DFT results

Q: What does DFT (r2SCAN) give for SrCaCo4Ga4 in #22 (1:1 superlattice)?
A: The mean distance from Ca to its 18 nearest neighbours is 3.310 Å.